First-principles data

According to PBEsol, Zn3Sn3Se5Te (space group C2/m) has a density of states within about 0.4 eV of the Fermi energy of 0.258 states/eV per atom.

According to SOGGA11, OsCuC5N6O (space group I4mm) has a net magnetization of 0.07 μ_B/atom.

At the PBEsol level, HfMo2TiO8 (space group P2/m) shows a density of states within about 0.4 eV of the Fermi energy of 0.447 states/eV per atom, a spin polarization P close to the Fermi level of 73.19 % and a maximum site-projected spin moment of 1.552 μ_B.

At the PBEsol level, MnFe2Pt2Pd5 (space group P4mm) (-2.4% (001) biaxial strain) shows a lattice strain perpendicular to the (001) planes of 2.959 %.

According to PBEsol, Mn2Pd4InBi (space group R-3m) has a density of states within about 0.2 eV of the Fermi energy of 0.450 states/eV per atom, a spin polarization P close to the Fermi level of -24.61 %, a G_Hill of 20.73 GPa, a Young's modulus (Voigt–Reuss–Hill average) of 59.15 GPa, an elastic constant C11 of 197.4 GPa and an elastic constant C12 of 115.6 GPa.

According to PET-MAD-S 1.6 (machine-learned potential), Mo4IrRhCu2 (space group P4/mmm) (-3% (001) biaxial strain) has a total energy per atom referenced to zero strain of 31.42 meV per atom and a mean in-plane stress σ_∥ (positive = tensile) of -13.15 GPa.

According to HSE06, Sn4CSi3 (space group Amm2) has a calculated bandgap of 0.00 eV.

According to r²SCAN, CSi3 (space group P3m1) has an average volume per atom of 14.7 Å^3/atom.

At the rev-vdW-DF2 level, Pt3SSe3Te2 (space group Cm) shows a density of states within about 0.2 eV of the Fermi energy of 0.251 states/eV per atom.

At the PET-OMat-S (machine-learned potential) level, Ta2MnPd9 (space group P4/mmm) shows a G_Hill of 78.33 GPa, a Young's modulus (Voigt–Reuss–Hill average) of 204.6 GPa, an elastic constant C11 of 260.8 GPa, an elastic constant C12 of 136.6 GPa, an elastic constant C13 of 136.7 GPa and an elastic constant C33 of 239.0 GPa.

At the vdW-DF level, AlBr2I (space group C2/m) shows a heat of formation of -1.31 eV/atom.

At the PET-OMat-S (machine-learned potential) level, Zr2PbP (space group P6_3/mmc) shows a B_0 of 93 GPa.